DFT-r2SCAN gives a (21-31)-oriented Ti2SnO6 surface (P-31m) a surface energy of 1.13 J/m².
DFT-r2SCAN gives the (111) surface of Sr13Ir2 (P-1) a surface energy of 0.35 J/m².
r2SCAN+rVV10 predicts that a (010)-oriented NaSbBr4 surface (P2/c) has a surface energy of 0.19 J/m².
DFT-r2SCAN predicts that a (10-1)-oriented Sc3SiTe2 surface (C2/m) has a surface energy of 0.57 J/m².
DFT-r2SCAN gives a (110)-oriented Sr2GeS4 surface (Ama2) a surface energy of 0.42 J/m².
r2SCAN+rVV10 predicts that a (112)-oriented ZrCoGa5 surface (P4/mmm) (no spin) has a surface energy of 1.31 J/m².
r2SCAN+rVV10 gives a (011)-oriented CuAlTeS surface (I212121) a surface energy of 0.57 J/m².
DFT-r2SCAN predicts that the (101) surface of Ba2O (P4/nmm) has a surface energy of 0.29 J/m².
DFT-r2SCAN gives a (111)-oriented Ta2N3 surface (Ia-3) a surface energy of 1.17 J/m².
DFT-r2SCAN gives a (21-30)-oriented Ti3Se4 surface (P63/m) a surface energy of 0.65 J/m².
DFT-r2SCAN predicts that the (12-32) surface of Ca4PtO6 (R-3c) has a surface energy of 1.31 J/m².
DFT-r2SCAN gives a (001)-oriented HfTaVN surface (P4/nmm) a surface energy of 1.80 J/m².
DFT-r2SCAN gives a (302)-oriented SrLu2O4 surface (Pnma) a surface energy of 1.33 J/m².
DFT-r2SCAN predicts that a (0001)-oriented In3SnO6 surface (R-3) has a surface energy of 0.45 J/m².
r2SCAN+rVV10 gives the (041) surface of YVB4 (Pbam) a surface energy of 2.80 J/m².
DFT-r2SCAN predicts that the (121) surface of CaNi5B2 (Immm) (no spin) has a surface energy of 1.87 J/m².
r2SCAN+rVV10 predicts that a (001)-oriented AgIn5Te8 surface (P-42m) (remark: may be polar) has a surface energy of 0.36 J/m².
DFT-r2SCAN predicts that the (107) surface of Rh5Pt2 (I4/mmm) has a surface energy of 2.07 J/m².
DFT-r2SCAN gives a (112)-oriented GdAl4 surface (Imma) a surface energy of 1.24 J/m².
DFT-r2SCAN gives a (100)-oriented Th4Ge3N2 surface (C2/m) a surface energy of 1.20 J/m².
DFT-r2SCAN predicts that a (201)-oriented Gd8Al7SiO24 surface (P-1) (remark: perhaps lowered by a distortion) has a surface energy of 1.45 J/m².
DFT-r2SCAN predicts that a (11-1)-oriented BeP2 surface (C2/c) has a surface energy of 0.90 J/m².
r2SCAN+rVV10 predicts that a (11-1)-oriented AgAlSeS surface (Cc) has a surface energy of 0.61 J/m².
r2SCAN+rVV10 predicts that a (10-10)-oriented wurtzite InAs surface has a surface energy of 0.61 J/m². In experiments on InAs (F-43m), the surface energy is 0.43 J/m² (single crystal, (110) face, indentation).
DFT-r2SCAN predicts that a (010)-oriented Y6Bi17FeO36 surface (P1) (remark: may be polar) has a surface energy of 0.53 J/m².
DFT-r2SCAN predicts that the (101) surface of Li2AlBO4 (I-4) has a surface energy of 1.13 J/m².
DFT-r2SCAN gives a (012)-oriented MoCoB surface (Pnma) (no spin) a surface energy of 3.58 J/m².
DFT-r2SCAN gives the (110) surface of SmFe2SiC (Cmcm) a surface energy of 2.07 J/m².
DFT-r2SCAN gives the (0001) surface of Zn4Al (R-3m) a surface energy of 0.62 J/m².
r2SCAN+rVV10 predicts that the (102) surface of defect chalcopyrite HgIn2Te4 (I-4) has a surface energy of 0.46 J/m².
DFT-r2SCAN predicts that a (201)-oriented brannerite-type CdV2O6 surface has a surface energy of 0.69 J/m².
DFT-r2SCAN predicts that a (114)-oriented Sr3Pd4Sb4 surface (Immm) has a surface energy of 0.73 J/m².